Simulation summary

FeRh12Pt3 (P4/mmm) by r2SCAN+SOC -> orbital moments (spins along c, Fe) 0.039 μB, orbital moments (spins along [110], Fe) 0.047 μB
HfNb3Fe8 (P3m1) by r2SCAN+SOC -> orbital moments (spins along a, Hf) -0.023 μB
ZrTi₂In₄ (I4/mmm, no. 139) by r2SCAN+SOC -> orbital moments (spins along c, Ti) -0.030 μB, orbital moments (spins along a, Ti) -0.027 μB
La₃MnAlS₇ (P6₃, no. 173) by r2SCAN+SOC -> orbital moments (spins along c, Mn) 0.007 μB, orbital moments (spins along a, Mn) 0.007 μB
ScCo₅Zn₇ (Imm2, no. 44) by r2SCAN+SOC -> orbital moments (spins along c, Sc) -0.006 μB, orbital moments (spins along b, Sc) -0.009 μB
TaMn₃Pt₁₂ (P4/mmm, no. 123) by r2SCAN+SOC -> orbital moments (spins along a, Ta) -0.006 μB
SrMnGaP (P4/nmm, no. 129) by r2SCAN+SOC -> orbital moments (spins along c, Mn) 0.010 μB, orbital moments (spins along a, Mn) 0.012 μB
CaFeGaO₄ (Cmcm, no. 63) by r2SCAN+SOC -> orbital moments (spins along [0 1 0.04], Fe) 0.017 μB, orbital moments (spins along a, Fe) 0.015 μB
TlMnScF₆ (P312, no. 149) by r2SCAN+SOC -> orbital moments (spins along c, Mn) 0.002 μB, orbital moments (spins along [1 −1 0], Mn) 0.002 μB
KMn(SO₄)₂ (C2/m, no. 12) by r2SCAN+SOC -> orbital moments (spins along [1 −0.04 0.33], Mn) -0.025 μB, orbital moments (spins along [−0.24 0.14 1], Mn) -0.004 μB
FePd₃Pt₂ (Cmmm, no. 65) by r2SCAN+SOC -> orbital moments (spins along c, Fe) 0.063 μB, orbital moments (spins along c, Pt) 0.095 μB, orbital moments (spins along a, Fe) 0.088 μB, orbital moments (spins along a, Pt) 0.107 μB
Co₂Pt₃ (I4/mmm, no. 139) by r2SCAN+SOC -> orbital moments (spins along c, Co) 0.099 μB, orbital moments (spins along a, Co) 0.057 μB
FeIrB (Fdd2, no. 43) by r2SCAN+SOC -> orbital moments (spins along a, Fe) 0.074 μB, orbital moments (spins along b, Fe) 0.065 μB, orbital moments (spins along b, Ir) 0.025 μB
KAgMnI₄ (I4̄, no. 82) by r2SCAN+SOC -> orbital moments (spins along c, Mn) 0.039 μB, orbital moments (spins along c, I) 0.001 μB, orbital moments (spins along [1 0.80 0], Mn) 0.018 μB, orbital moments (spins along [1 0.80 0], I) 0.002 μB
Fe₆AlSi (P4/mmm, no. 123) by r2SCAN+SOC -> orbital moments (spins along c, Al) -0.002 μB, orbital moments (spins along c, Si) -0.003 μB, orbital moments (spins along a, Al) -0.001 μB, orbital moments (spins along a, Si) -0.003 μB
Hf3MnAl3Si2 (P-62m) by r2SCAN+SOC -> orbital moments (spins along [210], Hf) 0.005 μB, orbital moments (spins along [210], Mn) 0.019 μB, orbital moments (spins along c, Hf) -0.019 μB, orbital moments (spins along c, Mn) 0.023 μB
ScMnCu4In2 (P4/mmm) by r2SCAN+SOC -> orbital moments (spins along c, Sc) -0.001 μB, orbital moments (spins along c, Mn) 0.010 μB, orbital moments (spins along a, Sc) -0.002 μB, orbital moments (spins along a, Mn) 0.010 μB
Fe₂Ni₆Au (C2/m, no. 12) by r2SCAN+SOC -> orbital moments (spins along [−0.59 0 1], Fe) 0.052 μB, orbital moments (spins along [−0.59 0 1], Au) 0.034 μB, orbital moments (spins along b, Fe) 0.056 μB
ZnRu₂O₆ (P4₂/mnm, no. 136) by r2SCAN+SOC -> orbital moments (spins along c, Ru) -0.012 μB, orbital moments (spins along a, Ru) -0.009 μB
Li4MnPdO6 (C2) by r2SCAN+SOC -> orbital moments (spins along [0.38 0 1], Mn) -0.013 μB, orbital moments (spins along b, Mn) -0.013 μB
Co₅Pd (C2/m, no. 12) by r2SCAN+SOC -> orbital moments (spins along [−0.55 0 1], Pd) 0.028 μB, orbital moments (spins along b, Pd) 0.028 μB
Cr2RhPt (I-4m2) by r2SCAN+SOC -> orbital moments (spins along a, Pt) -0.031 μB
Co2Rh3 (C2/m) by r2SCAN+SOC -> orbital moments (spins along [0.42 0 1], Co) 0.094 μB
YFeNiSi₂ (I4̄m2, no. 119) by r2SCAN+SOC -> orbital moments (spins along c, Fe) 0.035 μB, orbital moments (spins along [1 −1 0], Fe) 0.047 μB
FeCoAlSi (Pmmm) by r2SCAN+SOC -> orbital moments (spins along a, Fe) 0.006 μB, orbital moments (spins along a, Co) 0.009 μB, orbital moments (spins along c, Co) 0.017 μB
TaNi₁₄In (P4/mmm, no. 123) by r2SCAN+SOC -> orbital moments (spins along c, Ta) -0.003 μB, orbital moments (spins along c, In) 0.003 μB, orbital moments (spins along a, Ta) -0.003 μB, orbital moments (spins along a, In) 0.003 μB
MnPd₄Al₃ (R3̄m, no. 166) by r2SCAN+SOC -> orbital moments (spins along c, Mn) 0.009 μB, orbital moments (spins along a, Mn) 0.011 μB
MnGa₂Se₂S₂ (C2, no. 5) by r2SCAN+SOC -> orbital moments (spins along [1 0.63 0.35], Mn) 0.009 μB, orbital moments (spins along [1 −0.75 −0.10], Mn) 0.009 μB
CaRhIrO₆ (P3̄1c, no. 163) by r2SCAN+SOC -> orbital moments (spins along [0.71 0 1], Rh) 0.047 μB, orbital moments (spins along [0.71 0 1], Ir) 0.007 μB, orbital moments (spins along [0.71 0 1], O) 0.013 μB, orbital moments (spins along [120], Ir) 0.042 μB, orbital moments (spins along [120], O) 0.010 μB
ScHfMn4 (F-43m) by r2SCAN+SOC -> orbital moments (spins along a, Mn) -0.001 μB, orbital moments (spins along b, Mn) -0.002 μB
Mn₂SbAs (P6̄m2, no. 187) by r2SCAN+SOC -> orbital moments (spins along c, Mn) 0.020 μB, orbital moments (spins along c, Sb) 0.016 μB, orbital moments (spins along c, As) 0.009 μB, orbital moments (spins along a, Mn) 0.031 μB, orbital moments (spins along a, Sb) 0.017 μB, orbital moments (spins along a, As) 0.008 μB
V₂CrIr₂CuAl₂ (P4̄m2, no. 115) by r2SCAN+SOC -> orbital moments (spins along c, Cr) 0.039 μB, orbital moments (spins along a, V) 0.005 μB, orbital moments (spins along a, Cr) 0.020 μB